Simulation summary

| Crystal | Symmetry | Case | Functional | Orientation-averaged phonon thermal conductivity at 300 K from r²SCAN Boltzmann transport calculations [W/m·K] | Lattice contribution to the thermal conductivity along the least conducting axis at 300 K, calculated by solving the BTE with the r²SCAN functional [W/m·K] | r2SCAN Boltzmann-transport lattice thermal conductivity anisotropy (highest/lowest direction) at 300 K | Average frequency-normalised phonon linewidth at 300 K (Boltzmann transport, r2SCAN) [%] | off-diagonal share of the lattice thermal conductivity at 300 K from r2SCAN Boltzmann transport [%] |
|---|---|---|---|---|---|---|---|---|
| CuCd2GaTe4 | I-4, No. 82 | temperature: 300 | Boltzmann equation in r2SCAN+rVV10 | 4.77 | 4.45 | 1.11 | 1.77 | 2.06 |